Calculated properties

We ran DFT-r2SCAN on ScNiRhPd [Pmmm] and found that its average Bader volume of Sc is 9.4 Å3, its average Bader volume of Ni is 12.9 Å3, its average Bader volume of Rh is 17.8 Å3 and its average Bader volume of Pd is 17.4 Å3.

When Pt2 Sn3 Sr3 [Cmcm] is calculated with DFT-r2SCAN, the real relative permittivity (n² − k²) at 633 nm is 0.76 and the imaginary part of the relative permittivity at 633 nm is 13.

We ran DFT-r2SCAN on Ba1 Ga3 Pt1 [I4mm] and found that its mean net atomic charge of Ba from Bader analysis is 1.25 e, its mean net atomic charge of Pt from Bader analysis is -1.32 e and its mean net atomic charge of Ga from Bader analysis is 0.02 e.

We ran DFT-r2SCAN on Cu2 La1 O7 Ra2 Tl1 [Pmm2] and found that its electron effective mass mn* (density of states) is 2.3 m₀, its effective density of states in the conduction band at 300 K is 9e+19 cm⁻³, its ΔE to next CB (same spin) is 0.00 eV, its hole mass is 0.58 m₀, its hole density-of-states effective mass is 2.9 m₀ and its NV (300 K) is 1.3e+20 cm⁻³.